Computed values

nitrided SiO$_2$/Si$_{0.75}$Ge$_{0.25}$(110) (strained to Si), Si dangling bond (backed by two Si and one Ge) (charge -1; 0.3 Å into the Si0.75Ge0.25 from the interface; nearest its centre are Si at 0.0 Å, Si at 2.3 Å and Si at 2.4 Å) in a stack / PBEsol on HSE06 geometries (remark: atoms' shifts narrowly missed their lab check; one small model of the interface) / defect-induced initial-state Si 2p CLS of a single atom at 0.0 Å from the centre of the defect: -0.97 eV / defect-induced initial-state Si 2p CLS of a single atom at 2.3 Å from the centre of the defect: -0.53 eV / defect-induced initial-state Si 2p CLS of a single atom at 2.4 Å from the centre of the defect: -0.51 eV / defect-induced initial-state Ge 2p CLS of a single atom at 2.4 Å from the centre of the defect: -0.50 eV / defect-induced initial-state O 1s CLS of a single atom at 3.1 Å from the centre of the defect: -0.48 eV / defect-induced initial-state O 1s CLS of a single atom at 3.4 Å from the centre of the defect: -0.44 eV